Calculated properties

Formula, Symmetry, Case, Functional, Remark, Result
monoclinic GdIn₇Se₁₉S, "P2₁, no. 4", -, r²SCAN+rVV10, -, D_calc 5.22 g/cm3; E_compound − E_competing phases 85 meV atom⁻¹; atomization energy per atom 3.30 eV atom⁻¹
Fr3SbTe3, P213, (100) surface, r²SCAN+rVV10, about 0.6 eV more on a face of like energy, IE (semilocal DFT) 4.07 eV; electron affinity (semilocal DFT) 2.10 eV
NaBaMg2Cl7, Imma, -, r²SCAN+rVV10, -, net spin moment 0.00 μ_B/atom
Y4Sb3O, C2/m, -, r2SCAN, -, computed bandgap energy 0.00 eV
triclinic Mg₆AuCd₆Sn₁₂P₂₃, "P1, no. 1", -, HSEsol, -, volume per atom 24.7 Å³ per atom
LaCo2Al9, P6/mmm, -, PBEsol, -, B0 98 GPa
cubic Tl₂Si₂O₅, "Fm3̄m, no. 225", substitutional N on the O site, "the study of a defect (r²SCAN, against HSE06's band edges)", -, defect formation energy at mid-gap under the most favorable growth conditions 3.07 eV
monoclinic Ca₂UN₃(1 3 1) surface, "C2/m, no. 12", -, r2SCAN, "on (131), N next to Ca, H to N", dissociative chemisorption energy of NH₃ with fragments on neighbouring sites at the r²SCAN level 2.10 eV
Han purple (BaCuSi₂O₆), "I4/mmm, no. 139", -, r2SCAN, -, D_calc 4.22 g/cm3; E_compound − E_competing phases 7 meV atom⁻¹; atomization energy per atom 5.92 eV atom⁻¹
orthorhombic VCo₂B₄(1 4 1) surface, "Immm, no. 71", no spin, r2SCAN, -, surface energy σ 2.90 J/m2
orthorhombic Nb₃Pd₇Te₂, "Immm, no. 71", -, r2SCAN, -, modulus of rigidity (G) 30 GPa; modulus of elasticity 73 GPa
Sc4Se3SCl4, Cmm2, (011) surface, r²SCAN+D4, -, surface energy σ 0.29 J/m2
monoclinic Ba₂Cu₂ThSe₅, "C2/m, no. 12", elements: metals, r2SCAN, another defect is cheaper, lowest formation energy of an AB + BA antisite defect pair 1.51 eV
trigonal Hf₂Ru, "P3̄m1, no. 164", -, PBEsol, -, volume per atom 17.8 Å³ per atom
orthorhombic indium monofluoride (InF), "Cmcm, no. 63", -, HSE06, -, computed bandgap energy 1.23 eV
cubic Cs₂AgAlF₆, "Fm3̄m, no. 225", -, "derived from HSE06, and from the study of self-trapping (r²SCAN, with the carrier's self-interaction removed), with any spin-orbit correction", -, "computed energy gap, corrected for any spin-orbit coupling, minus the depth of the self-trapped hole (STH) state measured from the VBM 1.68 eV"
tetragonal Ba₂Sr₂O(O₂)₃, "P4/mmm, no. 123", -, r²SCAN+rVV10, -, net spin moment 0.00 μ_B/atom
orthorhombic CuMg₂AlS₄, "Pmn2₁, no. 31", -, r2SCAN, -, net spin moment 0.00 μ_B/atom
monoclinic PdSeS, "P2₁/c, no. 14", -, r²SCAN+rVV10, -, modulus of rigidity (G) 24 GPa; modulus of elasticity 62 GPa
rhombohedral CsNaSn₂O₃, "R32, no. 155", -, r2SCAN, -, hydrogenic acceptor ionization energy EA 104.2 meV; acceptor Bohr radius 8.6 Å; static dielectric constant for point-charge screening 8.3
weberite-type Gd₃NbO₇, "Cmcm, no. 63", -, HSE06, -, computed bandgap energy 4.31 eV
orthorhombic Li₂In, "Cmcm, no. 63", -, r2SCAN, -, modulus of rigidity (G) 23 GPa; modulus of elasticity 55 GPa
rhombohedral Co₃Ga₃Ge, "R3̄m, no. 166", -, r2SCAN, -, modulus of rigidity (G) 77 GPa; modulus of elasticity 200 GPa
V2Mn3Co, P4/mmm, -, r2SCAN, -, volume per atom 12.6 Å³ per atom